MACE-MPA-0 (machine-learned potential) run on LiBeAs [P63mc] finished: ΔHf = -0.45 eV/atom
r2SCAN run on Nb3ZnMgIn [I4/mmm, no. 139] finished: ΔHf = -0.05 eV/atom
RPA@r2SCAN run on Sc2NbB6 [P6/mmm, no. 191] finished: ΔHf = -0.93 eV/atom
r2SCAN+SOC run on ordered In0.6Al0.4As0.8Sb0.2 [Imm2, no. 44] (remark: doubtful: it includes the strain energy of another functional's geometry) finished: ΔHf = -0.41 eV/atom
PET-OMat-S (machine-learned potential) run on Mg2HgZnSe3S [Cm] finished: ΔHf = -0.86 eV/atom
PET-MAD-S 1.6 (machine-learned potential) run on La3Pt2Ge4 [C2/m, no. 12] finished: ΔHf = -1.11 eV/atom
r2SCAN+D3(BJ) run on CsAgBr3 [I4/mmm, no. 139] (remark: doubtful: it includes the strain energy of another functional's geometry) finished: ΔHf = -1.27 eV/atom
PBEsol run on Sr2AlTe4 [P21/m, no. 11] finished: ΔHf = -1.09 eV/atom
PET-OMAD-S (machine-learned potential) run on Rh2Pt [I4/mmm] finished: ΔHf = -0.03 eV/atom
r2SCAN run on BaIrPtS2O4 [C2] finished: ΔHf = -1.04 eV/atom
vdW-DF run on ordered Mg0.5Cd0.5ZnSiO4 [Pm, no. 6] (remark: doubtful: it includes the strain energy of another functional's geometry) finished: ΔHf = -2.07 eV/atom
MACE-MPA-0 (machine-learned potential) run on ordered Ta0.125Nb0.875P [Cmm2, no. 35] finished: ΔHf = -0.96 eV/atom
HSE06 run on NaSr2O6At [Fm-3m, no. 225] finished: ΔHf = -1.67 eV/atom
LDA run on MgAgInSe3 [Cm, no. 8] (remark: doubtful: it includes the strain energy of another functional's geometry) finished: ΔHf = -0.61 eV/atom
MACE-MPA-0 (machine-learned potential) run on LaCo2GeN [Cmcm] finished: ΔHf = -0.69 eV/atom
SCAN+rVV10 run on Nb6Si3S3Te2Se [P31m] (remark: doubtful: it includes the strain energy of another functional's geometry) finished: ΔHf = -0.61 eV/atom
r2SCAN run on RbBeI3 [C2/m, no. 12] finished: ΔHf = -1.25 eV/atom
r2SCAN run on Cs3TaO4 [I-42m] finished: ΔHf = -2.39 eV/atom
SevenNet-l3i5 (machine-learned potential) run on Co3Al4 [R3m, no. 160] finished: ΔHf = -0.15 eV/atom
PET-OMat-S (machine-learned potential) run on SrNiSn3 [I4mm, no. 107] finished: ΔHf = -0.44 eV/atom
PBEsol+D3(BJ) run on ZnCdN12 [P1] (remark: doubtful: it includes the strain energy of another functional's geometry) finished: ΔHf = 0.34 eV/atom
MS-B86bl run on Ta6RhNi [Pm-3, no. 200] finished: ΔHf = -0.22 eV/atom
LDA run on Sc6InGaAl4N12 [Cm, no. 8] (remark: doubtful: it includes the strain energy of another functional's geometry) finished: ΔHf = -1.57 eV/atom
LDA run on Bi8Te3 [R-3m, no. 166] (remark: doubtful: it includes the strain energy of another functional's geometry) finished: ΔHf = -0.06 eV/atom
r2SCAN run on ordered Ba0.5Sr0.5PtAl6 [I4/mmm, no. 139] finished: ΔHf = -0.55 eV/atom
PBEsol run on TaTi3Cu3 [P6mm, no. 183] finished: ΔHf = -0.05 eV/atom
PBEsol run on NaHfZr2O6 [Cm, no. 8] finished: ΔHf = -3.13 eV/atom
SevenNet-l3i5 (machine-learned potential) run on Na2ZrGe2O7 [P-1] finished: ΔHf = -2.17 eV/atom
rVV10 run on CdSbO2F [P21/m] finished: ΔHf = -1.66 eV/atom
r2SCAN+SOC run on Sc5Bi [Cmmm, no. 65] (remark: doubtful: it includes the strain energy of another functional's geometry) finished: ΔHf = -0.24 eV/atom
HSE06 run on CsZnAs [P-6m2, no. 187] finished: ΔHf = -0.51 eV/atom
r2SCAN run on Cu7Ag [P-6m2, no. 187] finished: ΔHf = 0.07 eV/atom